Computed values

With PET-OMat-S (machine-learned potential), we obtain for ordered Hf1.5Zr0.5Sn [P-4m2] (-1% biaxial strain in the (001) plane) (remark: without LO-TO splitting) a highest-frequency Γ mode without LO–TO splitting of 219 1/cm.
With r2SCAN+D4, we obtain for La2AlInO6 [R-3] a ΔE_f of -3.22 eV atom⁻¹.